Simulation summary

PBE+SOC run on trigonal Sn₃Si₅GeC₉ in P31m (remark: doubtful: it includes the strain energy of another functional's geometry) finished: energy of mixing from SnSi2C3 and SnGe2C3 in the P3m1 structure = -0.477 meV/atom